LiPt14TcO16 (P-1)
functional: DFT (r2SCAN)
remark: the magnetic order is undecided
magnetization M: 0.12 μB/atom

Sr3Ta2O7 (Cmcm)
functional: DFT (r2SCAN)
magnetization M: 0.00 μB/atom

cubic YHO (F-43m)
functional: DFT (r2SCAN)
magnetization M: 0.00 μB/atom

Ba3Fe2TiO9 (P63mc)
functional: hybrid DFT (HSE06)
magnetization M: 0.00 μB/atom